| Formula | Symmetry | System | Method | Remark | Result |
|---|---|---|---|---|---|
| Al₄TaTi | Amm2 | gallium substitutional on aluminum (GaAl) (site 2 of 4), site fraction 1/24 | GGA-PBEsol | - | near-Fermi-level density of states (DOS, window half-width ≈ 0.4 eV) 0.433 states/eV per atom |
| rutile-type iridium oxide | - | neutral iridium monovacancy (VIr), biaxially strained by +0.75% in the (001) plane, cell of 24 atoms | GGA-PBE | - | near-Fermi-level density of states (DOS, window half-width ≈ 0.4 eV) 0.549 states/eV per atom |
| ordered In₀.₅Ga₀.₅As₀.₅Sb₀.₅ | R3m | neutral antimony antisite on the gallium site (SbGa), calculated in a cell of 52 atoms | r²SCAN | - | near-Fermi-level density of states (DOS, window half-width ≈ 0.4 eV) 0.081 states/eV per atom |
| AgAl₂Co | P4/mmm | germanium substitutional on aluminum (GeAl), with 25% germanium and -2.4% equibiaxial strain parallel to (001) in the ordered crystal's frame | GGA-PBEsol | - | near-Fermi-level density of states (DOS, window half-width ≈ 0.4 eV) 0.471 states/eV per atom; spin polarization ratio near the Fermi energy -1.41 %; total magnetization of the cell 1.102 Bohr magnetons; largest atomic spin magnetic moment 0.529 Bohr magnetons |
| Al₉Sr₅ | R-3m | neutral aluminum monovacancy (VAl) (3-fold site), calculated in a cell of 28 atoms | GGA-PBE | - | near-Fermi-level density of states (DOS, window half-width ≈ 0.4 eV) 0.500 states/eV per atom |
| α-molybdenum diboride | P6/mmm | sulfur substitutional on boron (SB), site fraction 1/16 | optB88-vdW | - | near-Fermi-level density of states (DOS, window half-width ≈ 0.4 eV) 0.303 states/eV per atom |
| LiPbTb | F-43m | - | GGA-PBEsol | doubtful | near-Fermi-level density of states (DOS, window half-width ≈ 0.4 eV) 1.987 states/eV per atom; spin polarization ratio near the Fermi energy -85.81 % |
| Ta₃W₅ | Pmmm | - | GGA-PBEsol | - | near-Fermi-level density of states (DOS, window half-width ≈ 0.4 eV) 0.548 states/eV per atom |
| Mo₂N₅Nb₂Ti | P3m1 | - | GGA-PBE | - | near-Fermi-level density of states (DOS, window half-width ≈ 0.4 eV) 0.395 states/eV per atom |
| Al₄B₁₉GeSb₂₄ | P3m1 | - | PBE+D3(BJ) | - | near-Fermi-level density of states (DOS, window half-width ≈ 0.4 eV) 0.136 states/eV per atom |
| Ti2NbCAs2 | P3m1 | Bi substituting for Ti (6-fold site), 1 in 8 | GGA-PBEsol | - | near-Fermi-level density of states (DOS, window half-width ≈ 0.4 eV) 0.608 states/eV per atom |
| AgAl₆ | R-3 | - | LDA | - | near-Fermi-level density of states (DOS, window half-width ≈ 0.4 eV) 0.379 states/eV per atom |
| AlPdY | P31m | lithium substitutional on palladium (LiPd) (9-fold site), site fraction 1/9 | GGA-PBEsol | - | near-Fermi-level density of states (DOS, window half-width ≈ 0.4 eV) 0.679 states/eV per atom |
| ordered MoS₀.₇₅Te₁.₂₅ | - | two-dimensional crystal | GGA-PBEsol | - | near-Fermi-level density of states (DOS, window half-width ≈ 0.4 eV) 0.345 states/eV per atom |
| vanadium aluminum carbide MAX phase | P6₃/mmc | - | rSCAN | - | near-Fermi-level density of states (DOS, window half-width ≈ 0.4 eV) 0.519 states/eV per atom |
| AlBaSi | P-6m2 | gallium substitutional on silicon (GaSi), dopant: Ga, 25% | WC | - | near-Fermi-level density of states (DOS, window half-width ≈ 0.4 eV) 0.545 states/eV per atom |